DFT results

Crystal & Case & Functional & Remark & Result \\
\hline
reaction Rh(acac)(cod)* → Rh(cyclo[CH2CH2CHCHCH2CHCHCH])(acac)* + H* on Rh(111) precovered with 7.6 O per nm² & 1.57 nm² cell, acac: acetylacetonate, cod: 1,5-cyclooctadiene & optB88-vdW//rev-vdW-DF2 & the same calculation in rev-vdW-DF2 missed its lab check on clean surfaces' barriers; the layer has a lower arrangement that the search missed; the layer rearranges into a higher form than its reference, and a lower one may exist; the search may have missed a lower arrangement of the layer & apparent activation energy relative to the gas-phase reactant -0.19 eV; TS energy shift, covered minus clean surface, gas-referenced 1.66 eV \\
the reaction HCOOH* → HCO* + OH* on Ru(0001) precovered with 1.3 dmpd per nm² & 1.59 nm² cell, dmpd: 2,4-dimethylpentadienyl & r2SCAN+rVV10//rev-vdW-DF2 & the same calculation in rev-vdW-DF2 missed its lab check on clean surfaces' barriers; any barrier to entering the layer is left out & apparent activation energy relative to the gas-phase reactant -0.74 eV \\
the reaction Ir(cod)(Cp)* → Ir(cyclo[CCH2CH2CHCHCH2CH2CH])(Cp)* + H* on Ir(111) precovered with 5.6 CO per nm² & 1.61 nm² cell, cod: 1,5-cyclooctadiene & RPBE//rev-vdW-DF2 & any barrier to entering the layer is left out & apparent activation energy relative to the gas-phase reactant 2.50 eV \\
reaction RuCp2* → Ru(Cp)* + (Cp)* on Al/Ru-terminated RuAl(110) & - & RPBE//rev-vdW-DF2 & the path may rise further; only an estimate, as no saddle converged & apparent activation energy relative to the gas-phase reactant 2.53 eV \\